Simulation summary

ordered Si0.5Ge0.5PBr (space group C2) by rev-vdW-DF2 -> mean distance from Ge to its 2 nearest neighbours 2.172 Å
NbWMo2S8 (space group Pm), freestanding sheet, 2-layer slab by RPBE -> computed band gap 0.0 eV
Si4H, sheet by DFT-HSE06 -> electron affinity 3.6 eV
ordered Ge0.375Si0.625 (space group P3m1), point defect P_Si (site 1 of 5), -3% biaxial strain in the (0001) plane, 1/20 doping by DFT-r2SCAN -> computed gap between filled and empty levels 0.000 eV
ordered Cd0.5Mg0.5Te(11-20) slab (space group P3m1), 11.4 Å thick film by HSE06@PBE -> computed smallest direct gap 2.680 eV
HfZrTi3MoN6 (space group Cm) by DFT-PBEsol -> mean distance from Hf to its 6 nearest neighbours 2.183 Å, mean distance from Zr to its 6 nearest neighbours 2.223 Å
Li3LaCSe (space group P3m1) by SevenNet-0 (machine-learned potential) (remark: without LO-TO splitting) -> highest zone-center phonon 575 cm-1
Ta2VC3 (space group P-3m1), neutral point defect H_i, 24-atom host supercell, chemical potentials taken from the elemental phases by DFT (LDA) (remark: doubtful: it includes the strain energy of another functional's geometry) -> formation energy 0.6 eV